Compound	Space group	Functional	Remark	Bulk over shear modulus	Longitudinal sound speed [km/s]	Transverse sound speed [km/s]	Mean sound speed [km/s]	Debye temperature [K]	Minimum lattice thermal conductivity [W/(m K)]
rhombohedral Fe₄Co₈GaSi₃	R3̄m, #166	r2SCAN meta-GGA	metallic, and in good metals electrons carry most of the heat	1.90	6.98	3.88	4.32	577	1.7
orthorhombic Ba₂AuGa₃	Fmmm, #69	r2SCAN meta-GGA	metallic, and in good metals electrons carry most of the heat	2.20	3.28	1.75	1.95	190	0.40
monoclinic Ba₃Zn₂Bi₄	C2/m, #12	r²SCAN+rVV10	metallic, and in good metals electrons carry most of the heat	1.76	2.82	1.60	1.78	163	0.31
orthorhombic Pr₃ReO₇	Cmcm, #63	r2SCAN meta-GGA	-	2.02	5.54	3.03	3.37	413	1.1
monoclinic CuAsF₅	C2/c, #15	r²SCAN+rVV10	-	1.99	3.37	1.85	2.06	260	0.71
tetragonal ScHf₃Rh₁₂	P4/mmm, #123	r2SCAN meta-GGA	metallic, and in good metals electrons carry most of the heat	1.99	5.52	3.03	3.38	408	1.1
triclinic Ag₃CuS₂	P1, #1	r2SCAN meta-GGA	-	4.79	2.90	1.17	1.33	143	0.38
hexagonal Zr₅Pb₃S	P6₃/mcm, #193	r2SCAN meta-GGA	metallic, and in good metals electrons carry most of the heat	1.77	4.61	2.62	2.91	310	0.70
Sc2CoSn2	I41/amd	r2SCAN meta-GGA	metallic, and in good metals electrons carry most of the heat	1.71	4.99	2.86	3.18	347	0.80
monoclinic Cu₃TaTeSe₂S	Cm, #8	r2SCAN meta-GGA	-	1.54	3.43	2.03	2.25	235	0.51
tetragonal ordered LaSe₀.₈S₀.₂	I4/mmm, #139	r²SCAN+rVV10	metallic, and in good metals electrons carry most of the heat	2.19	4.46	2.38	2.66	262	0.56
hexagonal CaPd₄Al₆	P6̄m2, #187	r2SCAN meta-GGA	metallic, and in good metals electrons carry most of the heat	2.71	5.60	2.79	3.13	364	0.95